Calculations on CSiO4 [Imm2] (P = 7.5 GPa) with DFT-r2SCAN yield an orientationally averaged effective hole mass (harmonic average) of 1.547 m_e.
With DFT-r2SCAN, we obtain for ordered GaP0.375As0.625 [P2] (-2.25% strain along [100], no Poisson relaxation) an orientationally averaged effective hole mass (harmonic average) of 0.180 m_e, a strain energy of 5.758 meV per atom and a tension-positive uniaxial stress of -3.674 GPa.
Calculations on MoSSe [P-6m2] (-1.5% uniaxial strain along [11-20], other dimensions held) with optB88-vdW yield an orientationally averaged effective hole mass (harmonic average) of 0.824 m_e.
With optB88-vdW, we obtain for Sn3Pb2BaO9 [P4/mmm] (remark: doubtful: the gap is so narrow that the bands may be inverted) an orientationally averaged effective hole mass (harmonic average) of 1.716 m_e.
Calculations on TiSi2O6 [C2] (-0.5% equibiaxial strain in (100)) with DFT-PBE (remark: doubtful) yield an orientationally averaged effective hole mass (harmonic average) of 3.073 m_e.
With PBE+D3(BJ), we obtain for Mo2W2S3Se5 [P3m1] (+0.75% equibiaxial strain in (0001)) an orientationally averaged effective hole mass (harmonic average) of 0.962 m_e, a strain energy of 1.538 meV per atom and an average in-plane stress (σ_xx + σ_yy)/2 (tensile > 0) of 1.877 GPa.
With DFT-PBEsol, we obtain for ZrSiC2 [R3m] an orientationally averaged effective hole mass (harmonic average) of 0.785 m_e.
With DFT-PBEsol, we obtain for gamma-lithium aluminate (-1.6% equibiaxial strain in (001)) an orientationally averaged effective hole mass (harmonic average) of 2.436 m_e, a strain energy of 2.661 meV per atom and an average in-plane stress (σ_xx + σ_yy)/2 (tensile > 0) of -2.278 GPa.
With rev-vdW-DF2, we obtain for ordered Hf0.5Zr0.5Se2 [P-3m1] (remark: doubtful: the gap is so narrow that the bands may be inverted) an orientationally averaged effective hole mass (harmonic average) of 0.283 m_e.
Calculations on InSc3YN5 [Cm] (+1.2% axial strain in the [010] direction) with DFT-r2SCAN yield an orientationally averaged effective hole mass (harmonic average) of 0.638 m_e.
With DFT-PBE, we obtain for PbWO5 [I4mm] (remark: doubtful) an orientationally averaged effective hole mass (harmonic average) of 1.704 m_e.
With GLLB-SC, we obtain for BST50 [P4/mmm] (+4.5% shear, axes [110] and [001]) (remark: doubtful) an orientationally averaged effective hole mass (harmonic average) of 1.358 m_e.
With revPBE, we obtain for NaAu3Se2 [P-3m1] an orientationally averaged effective hole mass (harmonic average) of 0.402 m_e.
With DFT-PBEsol, we obtain for Cd8S2Se3Te3 [Pm] (remark: doubtful: the gap is so narrow that the bands may be inverted) an orientationally averaged effective hole mass (harmonic average) of 0.177 m_e.
With DFT-PBEsol, we obtain for SiGe [Cm] (+2.4% uniaxial strain along [010], other dimensions held) an orientationally averaged effective hole mass (harmonic average) of 0.148 m_e, a strain energy of 6.045 meV per atom and a tension-positive uniaxial stress of 3.699 GPa.
Calculations on gold(I) iodide [P42/ncm] with PBE+D3(BJ) yield an orientationally averaged effective hole mass (harmonic average) of 0.493 m_e.
Calculations on Zn2CdMg2O5 [R3m] with mBJ yield an orientationally averaged effective hole mass (harmonic average) of 1.334 m_e.
With DFT (LDA), we obtain for ordered In0.8Ga0.2P [R3m] (remark: doubtful: the gap is so narrow that the bands may be inverted) an orientationally averaged effective hole mass (harmonic average) of 0.083 m_e.
With DFT-PBEsol, we obtain for ZrHfMg2O6 [P4/mmm] (remark: doubtful) an orientationally averaged effective hole mass (harmonic average) of 1.615 m_e.
With DFT (LDA), we obtain for CdCs2SeSO6 [R3m] (P = 4.5 GPa) an orientationally averaged effective hole mass (harmonic average) of 1.954 m_e.
With DFT-r2SCAN, we obtain for InGa2AlS4 [P3m1] an orientationally averaged effective hole mass (harmonic average) of 0.624 m_e.
With DFT-r2SCAN, we obtain for Sn2OF2 [C2/m] (remark: doubtful) an orientationally averaged effective hole mass (harmonic average) of 0.742 m_e.
With DFT-PBEsol, we obtain for Zn5MgO6 [Cm] an orientationally averaged effective hole mass (harmonic average) of 0.578 m_e.
With DFT-PBEsol, we obtain for ZnCd2MgS4 [P3m1] (-0.8% axial strain in the [11-20] direction) an orientationally averaged effective hole mass (harmonic average) of 0.499 m_e, a strain energy of 0.292 meV per atom and a tension-positive uniaxial stress of -0.445 GPa.
With PBE+D3(BJ), we obtain for In4TeSeS2 [P3m1] (remark: doubtful: the gap is so narrow that the bands may be inverted) an orientationally averaged effective hole mass (harmonic average) of 0.327 m_e.
With DFT-PBEsol, we obtain for InAsAlN3 [P21] an orientationally averaged effective hole mass (harmonic average) of 1.630 m_e.
Calculations on vacancy-ordered double perovskite cesium hexachlorostannate [Fm-3m] with DFT-r2SCAN (remark: doubtful) yield an orientationally averaged effective hole mass (harmonic average) of 1.922 m_e.
Calculations on c-hafnium oxide (P = 3 GPa) with DFT-r2SCAN yield an orientationally averaged effective hole mass (harmonic average) of 0.709 m_e.
Calculations on ordered In0.5Al0.5Sb [P3m1] (-1% axial strain in the [11-20] direction) with GLLB-SC yield an orientationally averaged effective hole mass (harmonic average) of 0.134 m_e.
Calculations on titanium orthosilicate [C2] with DFT-PBE (remark: doubtful) yield an orientationally averaged effective hole mass (harmonic average) of 1.722 m_e.
Calculations on ordered Sc0.5Al0.5N [P4/mmm] (+1.6% biaxial strain parallel to (110), zero out-of-plane strain) with DFT-PBEsol yield an orientationally averaged effective hole mass (harmonic average) of 0.272 m_e, a strain energy of 7.947 meV per atom and an average in-plane stress (σ_xx + σ_yy)/2 (tensile > 0) of 7.915 GPa.
With rev-vdW-DF2, we obtain for arsenic triiodide [R-3] (P = 1 GPa) an orientationally averaged effective hole mass (harmonic average) of 0.798 m_e.